## GaInFeO₄ in Imma
PBEsol+DMFT results
largest long-lived d-shell local moment in the paramagnetic state: 3.854 Bohr magnetons
largest instantaneous d-shell moment m_inst: 3.875 Bohr magnetons

## BiCdKCl₆(112̄0) slab in P312, 10.4 Å film
HSE12s results
calculated lowest direct bandgap: 4.434 eV

## ordered Zr₀.₇₅Ti₀.₂₅Rh(110) slab in P4/mmm, 11.0 Å film
optB88-vdW results
workfunction: 4.2 eV

## Au₁₄MnGe in Amm2
PBEsol+DMFT results
largest long-lived d-shell local moment in the paramagnetic state: 3.920 Bohr magnetons
largest instantaneous d-shell moment m_inst: 4.004 Bohr magnetons

## Mg₃CaBa₂ in P4/mmm, Hf dopant on a Ca site, 1 in 4
PET-OMat-S (machine-learned potential) results
substitution energy E_sub: 1.4 eV

## antifluorite rubidium oxide
HISS results
calculated lowest direct bandgap: 3.957 eV

## AgRh₂Zr₂(100) slab in P4/mbm, 3.7 Å film
HSE06 results
calculated energy band gap: 0.0 eV

## MnCo3Al2 in P4/mmm
PET-OMat-S (machine-learned potential) results
second-order elastic constant C44: 134.1 GPa
ν (Hill average): 0.265
v_L (polycrystal): 6.737 km s⁻¹
transverse elastic wave velocity in the polycrystal: 3.811 km s⁻¹
θ_D from elastic constants: 557.4 K